InGaZnO4 (IGZO) (#10), Re_{Ga} defect, Ga and Zn ordered in rows, charge +4, atom: Zn with 4 O at 1.90 to 2.13 Å, 3.4 Å from the defect; r²SCAN ΔSCF (remark: such values missed their lab check, which had only other elements); ΔEB(Zn 2p) relative to the perfect crystal: 1.60 eV; initial-state Zn 2p binding-energy shift with respect to the pristine crystal: 1.77 eV; final-state relaxation contribution to the Zn 2p BE shift from the perfect-lattice value: -0.17 eV